ωB97M-V//r2SCAN+rVV10 gives the reaction N-H* + Ru(EtCp)2 → N-Ru(EtCp)* + EtCpH (Ru(EtCp)2 = bis(ethylcyclopentadienyl)ruthenium) on aminated m-HfO2(001) slab carrying bridge-bonded NH2 (3.8 nm⁻²) and bridge-bonded OH (3.8 nm⁻²) (in-plane cell area 1.06 nm²) (remark: r2SCAN+rVV10 missed its lab check on barriers; crowded by its periodic images; the slab has a lower form) an activation barrier (from the adsorbed state) of 2.84 eV.